TlNbO2F2 (space group Pc) by r2SCAN+rVV10 -> total (electronic + ionic) dielectric constant 48.0
SrGe(BO3)2 (space group R-3) by DFT (r2SCAN) -> total (electronic + ionic) dielectric constant 9.0
AlIn2AsSe3 (space group P2221, #17) by r2SCAN+rVV10 -> total (electronic + ionic) dielectric constant 11.4
MgAl2GeN4 (space group Pmn21) by DFT (r2SCAN) -> total (electronic + ionic) dielectric constant 8.4
thallium cadmium telluride Tl2CdTe2 (space group Ibam, #72) by r2SCANh -> total (electronic + ionic) dielectric constant 25.9
NaVO3 (space group Cc) by DFT (r2SCAN) -> total (electronic + ionic) dielectric constant 19.9; vs experiment: NaVO3 (C2/c): static permittivity 17 (single crystal, along c)
yttrium tantalum niobium oxide Y3Ta2NbO12 (space group C2/c, #15) by DFT (r2SCAN) -> total (electronic + ionic) dielectric constant 19.1
Na3Li3Fe3P4O16 (space group I213, #199) by r2SCAN+U, with HSE06's ε∞ -> total (electronic + ionic) dielectric constant 10.4
beryllium vanadium fluoride BeVF4 (space group Cmcm, #63) by r2SCAN+rVV10, with HSE06's ε∞ -> total (electronic + ionic) dielectric constant 4.2
KTaO3 (space group Fd-3m) by DFT (r2SCAN) -> total (electronic + ionic) dielectric constant 61.9; vs experiment: KTaO3 (cubic, Pm-3m): static permittivity 239 (300 K)
lithium manganese fluoride Li2MnF4 (space group P4122, #91) by r2SCAN+U, with HSE06's ε∞ -> total (electronic + ionic) dielectric constant 6.8
lithium silver titanium oxide LiAgTiO3 (space group C2/m, #12) by hybrid DFT (HSE06) -> total (electronic + ionic) dielectric constant 25.8